First-principles data

According to SCAN0, NaLiTeO4 (I-4) has a cell volume per atom of 15.7 Å³ per atom.
According to r2SCAN+rVV10, CoTaO₃ (No. 148) has a cell volume per atom of 10.9 Å³ per atom.
According to PBEsol, Mg₅CdTe₂SSe₃ (No. 25) has a cell volume per atom of 22.0 Å³ per atom.
At the r2SCAN+rVV10+SOC level, Pb₂TiNbO₆ (No. 123) (+1% (001) biaxial strain) shows a cell volume per atom of 12.9 Å³ per atom.
According to PBEsol, AlInGa2N2As2 (Pm) has a cell volume per atom of 17.2 Å³ per atom.
At the HSE06 level, CaIn₂O₄ (No. 227) shows a cell volume per atom of 14.2 Å³ per atom.
At the PET-OMAD-S+D3(BJ) (machine-learned potential) level, Na₃AlAs₂ (No. 72) (remark: doubtful: it relaxed to a cell whose proportions differ from the given one's by over 8%) shows a cell volume per atom of 21.7 Å³ per atom.
At the PBE0-1/3 level, Ca4S3Se (P4/mmm) (at 0.5 GPa) shows a cell volume per atom of 23.7 Å³ per atom.